| Crystal | Case | Functional | Remark | Result |
|---|---|---|---|---|
| amorphous In-Ga-Zn oxide (In:Ga:Zn = 2:3:1) | O atom (bonded to 1 Ga and 2 Zn; 2.84 Å from the defect) at an O vacancy holding two H (charge 0; as two H on metals; the missing O was bonded to 1 In and 2 Ga; nearest metals In at 1.9 Å, Ga at 2.0 Å, Ga at 2.5 Å, Ga at 3.2 Å and Ga at 3.6 Å) | r²SCAN | such values missed their lab check; a learned potential made the glass; includes a lasting rearrangement of the glass | ¹⁷O NMR quadrupolar coupling parameter C_Q 3.62 MHz; asymmetry parameter of the nuclear quadrupole interaction 0.67 |
| a-In–Ga–Zn–O with cation ratio In:Ga:Zn = 3:1:1 | O atom (bonded to 2 In and 1 Ga; 2.44 Å from the defect) at an O vacancy holding one H (charge -1; as H on metal; the missing O was bonded to 4 In; nearest metals In at 2.1 Å, In at 2.1 Å, In at 2.5 Å, In at 2.6 Å and In at 2.8 Å) | HSE06 on r2SCAN geometries | such values missed their lab check; a learned potential made the glass; it may ionize in a larger cell; metals trap two of the electrons, and in HSE06 such forms are almost never as stable as charge +1 | ¹⁷O NMR quadrupolar coupling parameter C_Q 5.21 MHz |
| non-crystalline In-Ga oxide of metal composition In:Ga = 2:1 | O atom (bonded to 2 In and 2 Ga; 3.97 Å from the defect) at interstitial H (charge -1; as a hydroxyl; nearest metals In at 2.4 Å, In at 2.5 Å, In at 2.5 Å, In at 2.9 Å and Ga at 3.2 Å) | LAK on r2SCAN geometries | such values missed their lab check; a learned potential made the glass; it may ionize in a larger cell; metals trap two of the electrons, and in HSE06 such forms are almost never as stable as charge +1; includes a lasting rearrangement of the glass | ¹⁷O NMR quadrupolar coupling parameter C_Q -1.50 MHz |
| amorphous In-Ga-Zn oxide (In:Ga:Zn = 1:4:1) | O atom (bonded to 3 Ga; 2.93 Å from the defect) at an O vacancy holding one H (charge +1; as H on metal; the missing O was bonded to 1 In, 2 Ga and 1 Zn; nearest metals Ga at 1.8 Å, In at 2.3 Å, Ga at 2.8 Å, Zn at 2.9 Å and Zn at 3.2 Å) | r²SCAN | such values missed their lab check; a learned potential made the glass; the sign means little, as η is near 1 | ¹⁷O NMR quadrupolar coupling parameter C_Q 4.19 MHz; asymmetry parameter of the nuclear quadrupole interaction 0.92 |
| non-crystalline In-Zn oxide of metal composition In:Zn = 1:2 | O atom (bonded to 4 Zn; 3.14 Å from the defect) at an O vacancy holding two H (charge +2; as one H on metal and a hydroxyl; the missing O was bonded to 1 In and 3 Zn; nearest metals Zn at 1.7 Å, In at 1.9 Å, Zn at 2.2 Å, Zn at 2.7 Å and In at 3.3 Å) | r²SCAN | such values missed their lab check; a learned potential made the glass; the sign means little, as η is near 1 | ¹⁷O NMR quadrupolar coupling parameter C_Q 2.43 MHz; asymmetry parameter of the nuclear quadrupole interaction 0.91 |
| non-crystalline In-Ga oxide of metal composition In:Ga = 1:5 | O atom (bonded to 3 Ga; 3.64 Å from the defect) at an O vacancy (charge 0; the missing O was bonded to 3 Ga; nearest metals Ga at 1.9 Å, Ga at 2.2 Å, Ga at 2.4 Å, Ga at 2.6 Å and Ga at 3.9 Å) | r²SCAN | such values missed their lab check; a learned potential made the glass; the sign means little, as η is near 1 | ¹⁷O NMR quadrupolar coupling parameter C_Q 4.20 MHz; asymmetry parameter of the nuclear quadrupole interaction 0.93 |
| non-crystalline In-Zn oxide of metal composition In:Zn = 1:3 | O atom (bonded to 1 In and 3 Zn at 1.89 to 2.10 Å), quenched sample no. 7, free of defects | r²SCAN | such values missed their lab check; a learned potential made the glass | ¹⁷O NMR quadrupolar coupling parameter C_Q -3.84 MHz; asymmetry parameter of the nuclear quadrupole interaction 0.43 |
| a-In–Ga–Zn–O with cation ratio In:Ga:Zn = 3:2:1 | O atom (bonded to 2 In and 1 Ga; 3.30 Å from the defect) at an O vacancy holding two H (charge 0; as two H on metals; the missing O was bonded to 1 In, 1 Ga and 1 Zn; nearest metals Ga at 1.8 Å, Zn at 1.9 Å, In at 2.2 Å, Ga at 3.2 Å and Ga at 3.5 Å) | HSE06 on r2SCAN geometries | such values missed their lab check; a learned potential made the glass; the sign means little, as η is near 1 | ¹⁷O NMR quadrupolar coupling parameter C_Q -4.33 MHz |
| non-crystalline In-Ga oxide of metal composition In:Ga = 1:2 | O atom (bonded to 1 In and 2 Ga at 1.83 to 2.11 Å) (the lower in coupling of 2 such), quenched sample no. 7, free of defects | r²SCAN | such values missed their lab check; a learned potential made the glass | ¹⁷O NMR quadrupolar coupling parameter C_Q 4.76 MHz; asymmetry parameter of the nuclear quadrupole interaction 0.38 |
| In2O3 with an amorphous structure | O atom (bonded to 4 In; 3.54 Å from the defect) at an O vacancy holding one H (charge +1; as H on metal; the missing O was bonded to 4 In; nearest metals In at 2.0 Å, In at 2.3 Å, In at 2.4 Å, In at 2.8 Å and In at 4.0 Å) | LAK on r2SCAN geometries | such values missed their lab check; a learned potential made the glass | ¹⁷O NMR quadrupolar coupling parameter C_Q 2.02 MHz |
| amorphous In-Ga-Zn oxide (In:Ga:Zn = 1:3:6) | O atom (bonded to 1 Ga and 3 Zn; 3.04 Å from the defect) at an O vacancy holding two H (charge +2; as one H on metal and a hydroxyl; the missing O was bonded to 4 Zn; nearest metals Zn at 1.8 Å, Zn at 2.1 Å, Zn at 2.7 Å, Zn at 2.9 Å and Ga at 3.5 Å) | HSE06 on r2SCAN geometries | such values missed their lab check; a learned potential made the glass | ¹⁷O NMR quadrupolar coupling parameter C_Q 4.10 MHz |
| non-crystalline In-Ga oxide of metal composition In:Ga = 1:1 | O atom (bonded to 1 In and 2 Ga; 3.70 Å from the defect) at interstitial H (charge +1; as a hydroxyl; nearest metals Ga at 2.3 Å, Ga at 2.5 Å, In at 2.7 Å, In at 2.8 Å and Ga at 3.3 Å) | HSE06 on r2SCAN geometries | such values missed their lab check; a learned potential made the glass; includes a lasting rearrangement of the glass | ¹⁷O NMR quadrupolar coupling parameter C_Q 4.10 MHz |